Computed values

- PtHf2Se4Te2 in No. 8, sheet, 1 layer: SCAN calculated band gap 0.36 eV
- Al5PdCo4(110) in No. 123, 4.0 Å film: PBEsol mean distance to the nearest neighbour 2.457 Å, distance between the film's outermost nuclei 2.127 Å, shortest distance between two atoms 2.436 Å